When Cs2HfTe3 (space group C2/c) is calculated with r2SCAN meta-GGA, the shear modulus of elasticity is 6 GPa and the Young modulus is 15 GPa.

We ran r2SCAN meta-GGA on Ca2Pb3O8 (space group C2/m) and found that its lightest principal electron mass is 0.36 m_0, its electron effective mass in the heaviest direction is 0.42 m_0, its splitting between the lowest and next conduction bands at the conduction band minimum is 2.38 eV, its minimum CB to CB+1 separation ΔE_min around the CBM is 2.27 eV, its abs(Ec↑ − Ec↓) is 0.00 eV and its smallest principal effective mass of holes is 2.23 m_0.

We ran r2SCAN meta-GGA on SnBe2SiP4 (space group No. 82) and found that its enthalpy of formation is -0.36 eV atom⁻¹.

We ran r2SCAN meta-GGA on Pd7Se4 (space group P21212) and found that its bulk modulus B0 is 120 GPa.